A (110)-oriented film of PdCuZnAl (approximately 11 Å thick, with Ga on the outermost Al sites) was studied in HSE06, where its WF equals 4.74 eV.